| crystal | symmetry | theory | result |
|---|---|---|---|
| YSc2Cu3O6 | C2/m | HSE | mean bond length at the Sc site for 6-fold coordination 2.130 Å; mean bond length at the Y site for 6-fold coordination 2.259 Å |
| ScInNb2S8 | P2, monoclinic | HSE | mean bond length at the Sc site for 6-fold coordination 2.586 Å; mean bond length at the In site for 6-fold coordination 2.631 Å |
| ScGa2Zr3N6 | C2/m | r²SCAN | mean bond length at the Sc site for 6-fold coordination 2.292 Å; mean bond length at the Ga site for 6-fold coordination 2.233 Å |
| Sc2InTe2S2 | C2/m | GGA-PBEsol | mean bond length at the Sc site for 6-fold coordination 2.728 Å; mean bond length at the In site for 6-fold coordination 3.049 Å |
| La4Sc2O9 | Cm, monoclinic | HSE | mean bond length at the Sc site for 6-fold coordination 2.344 Å; mean bond length at the La site for 6-fold coordination 2.480 Å |
| YSc3S6 | Cm, monoclinic | r²SCAN+D3(BJ) | mean bond length at the Sc site for 6-fold coordination 2.618 Å; mean bond length at the Y site for 6-fold coordination 2.716 Å |